PET-MAD-S 1.6 (machine-learned potential) run on Au4Ag2ZnCd in I4/mmm, no. 139 (remark: doubtful: the cell and its end members may not have kept one structure) finished: mixing enthalpy with respect to P4/mmm Au2AgZn and P4/mmm Au2AgCd = 21.12 meV per atom